DFT results

Calculations on β-Ga2O3:Ta (C2/m) with [Ta] = 1.6×10²¹ cm⁻³ (4.17% of the Ga sites) (periodically repeated neutral dopants, site with 6 O neighbors and point symmetry m, r2SCAN lattice constants of the pristine host, no SOC) with HSE06 on r2SCAN geometries (remark: this method missed its lab check) yield a calculated doping-induced band gap change between the host-like band edges of -0.024 eV. With TASK on r2SCAN geometries, we obtain for bulk ZnSe (F-43m) in which 3.12% of the selenium sites are occupied by chlorine (impurity density 6.9×10²⁰ cm⁻³) (periodic dopants in the neutral charge state, lattice vectors of the r2SCAN-relaxed undoped host, spin-orbit effects omitted) (remark: the same calculation in HSE06 missed its lab check) a calculated doping-induced band gap change between the host-like band edges of -0.042 eV. With HSE06 on r2SCAN geometries, we obtain for hexagonal SiC (4H, P6₃mc) containing 7.6×10²⁰ Ti atoms/cm³ in place of 1.56% of the Si atoms (neutral dopants periodically arranged on quasi-cubic sites (4 C neighbors, symmetry 3m), undoped lattice constants from r2SCAN, SOC omitted) (remark: this method missed its lab check; another form is close in energy, and other methods may prefer it) a calculated doping-induced band gap change between the host-like band edges of -0.002 eV. With TASK on r2SCAN geometries, we obtain for the β polymorph of Ga2O3 (C2/m) with 6.3×10²⁰ phosphorus atoms per cm³ in place of 1.67% of its gallium atoms (periodically repeated neutral dopants, site with 4 O neighbors and point symmetry m, r2SCAN lattice constants of the pristine host, no SOC) (remark: the same calculation in HSE06 missed its lab check) a calculated doping-induced band gap change between the host-like band edges of -0.077 eV. With r2SCAN meta-GGA, we obtain for AlP (F-43m) with 6.25% of the P atoms replaced by Se (1.5×10²¹ cm⁻³) (periodic dopants in the neutral charge state, lattice vectors of the r2SCAN-relaxed undoped host, spin-orbit effects omitted) (remark: the same calculation in HSE06 missed its lab check) a calculated doping-induced band gap change between the host-like band edges of 0.043 eV. Calculations on bulk AlSb (F-43m) in which 1.56% of the aluminum sites are occupied by carbon (impurity density 2.7×10²⁰ cm⁻³) (periodic doping, neutral charge state, lattice vectors held at pristine r2SCAN+rVV10 values, SOC off) with LAK on r2SCAN geometries (remark: not checked against measurements) yield a calculated doping-induced band gap change between the host-like band edges of -0.011 eV. Calculations on substitutionally I-doped w-CdS (P6₃mc), I_S at 1.39% site fraction of the S sublattice, 2.8×10²⁰ cm⁻³ (periodic doping, neutral charge state, lattice vectors held at pristine r2SCAN+rVV10 values, SOC off) with TASK on r2SCAN geometries (remark: the same calculation in HSE06 missed its lab check) yield a calculated doping-induced band gap change between the host-like band edges of -0.024 eV. Calculations on diamond (Fd-3m structure) in which boron substitutes for 0.781% of the carbon atoms (1.4×10²¹ impurities per cubic centimeter) (periodic dopants in the neutral charge state, lattice vectors of the r2SCAN-relaxed undoped host, spin-orbit effects omitted) with TASK on r2SCAN geometries (remark: the same calculation in HSE06 missed its lab check) yield a calculated doping-induced band gap change between the host-like band edges of -0.099 eV. With LAK on r2SCAN geometries, we obtain for AlP (F-43m) with 6.25% of the Al atoms replaced by Cd (1.5×10²¹ cm⁻³) (periodic dopants in the neutral charge state, lattice vectors of the r2SCAN-relaxed undoped host, spin-orbit effects omitted) (remark: the same calculation in HSE06 missed its lab check) a calculated doping-induced band gap change between the host-like band edges of -0.141 eV.